Simulation summary

According to rev-vdW-DF2, the dissociation of adsorbed RuOF4 into adsorbed RuOF3 and F on Zn-precovered Ru(0001) (15.7 Zn atoms per nm²) (1.02 nm² cell) (remark: this method missed its lab check on clean surfaces' barriers; an adsorbed state may be short-lived; the barrier may be far too high, as the path may not begin at the reactant's lowest pose) has an activation barrier from the adsorbed reactant of 0.44 eV.

According to r²SCAN+rVV10//rev-vdW-DF2, the formation of CH3CH(CH2)OH* and H* from CH3CH(CH3)OH* on the Mo(110) slab with EtCp preadsorbed at a surface density of 2.3 nm⁻² (1.75 nm² cell) (remark: the same calculation in rev-vdW-DF2 missed its lab check on clean surfaces' barriers) has an activation barrier from the adsorbed reactant of 0.98 eV and an energy of the transition state relative to the gas-phase reactant of 0.21 eV.

According to optB88-vdW//rev-vdW-DF2, OCCH2CC(O)O* → CCH2CC(O)O* + O* on Ir(100) (remark: the same calculation in rev-vdW-DF2 missed its lab check) has an activation barrier from the adsorbed reactant of 1.07 eV.

At the rev-vdW-DF2 level, RuH(PF3)* → RuH* + PF3* on Al/Ru-terminated RuAl(110) (remark: this method missed its lab check; a ligand is bound by another atom than usual; the saddle has no imaginary mode on a rigid slab) shows an activation barrier from the adsorbed reactant of 0.11 eV.

At the r²SCAN+rVV10//rev-vdW-DF2 level, the reaction Rh(CH2CHCH2)(CO)2* → Rh(CH2CHCH2)(CO)* + CO* on Rh(111) precovered with 7.9 CO per nm² (1.01 nm² cell) (remark: the same calculation in rev-vdW-DF2 missed its lab check on clean surfaces' barriers; the slab's lower magnetic state isn't used) shows an activation barrier from the adsorbed reactant of 0.38 eV, an energy of the transition state relative to the gas-phase reactant of -2.44 eV and an energy of the transition state less that on the clean surface, both relative to the gas of 1.10 eV.

According to RPBE//rev-vdW-DF2, the reaction SiIOCH(CH2N(CH3)2)(CH3)* → dmap* + SiI* on Ni/Si-terminated NiSi(010) (axes b < a < c) (dmap: 1-dimethylamino-2-propoxide) (remark: the saddle has no imaginary mode on a rigid slab) has an activation barrier from the adsorbed reactant of 0.19 eV.

At the rev-vdW-DF2 level, the reaction Ni(iPr-dad)2* → Ni(iPr-dad)* + iPr-dad* on Al/Ni-terminated NiAl(110) precovered with 21.9 Ni per nm² (1.64 nm² cell, iPr-dad: 1,4-diisopropyl-1,4-diazabutadiene) (remark: this method missed its lab check on clean surfaces' barriers; the barrier may be far too high, as the path may not begin at the reactant's lowest pose; the program warned about an electronic state; DFT didn't follow the whole path) shows an activation barrier from the adsorbed reactant of 0.94 eV and an energy of the transition state relative to the gas-phase reactant of -1.90 eV.